Simulation summary

subsurface oxygen occupying an interstitial position in Cu(111), O coverage 5.9 atoms/nm² (3 per cell), most weakly bound atom at its most stable site 2.15–4.3 Å below the surface, the rest staying adsorbed by RPBE on rescaled rev-vdW-DF2 geometries (remark: the same calculation in rev-vdW-DF2 missed its lab check on pure metals; metastable, as a structure with another adatom moved lies lower) → E_rel with respect to O_ads 1.58 eV
Al/Ni-terminated NiAl(110) with O in a subsurface interstitial position, O coverage 10.0 atoms/nm² (7 per cell), most weakly bound atom at its most stable site 2.15–4.3 Å below the surface, the rest staying adsorbed by BEEF-vdW on rescaled rev-vdW-DF2 geometries (remark: the same calculation in rev-vdW-DF2 missed its lab check on pure metals) → E_rel with respect to O_ads 1.85 eV
subsurface oxygen occupying an interstitial position in Ir(111), oxygen overlayer of 5.2 atoms/nm² (3 per cell), most loosely bound atom at its most stable interstitial site within a depth of 2.15 Å, others left adsorbed by RPBE on rescaled rev-vdW-DF2 geometries (remark: the same calculation in rev-vdW-DF2 missed its lab check on pure metals) → E_rel with respect to O_ads 2.87 eV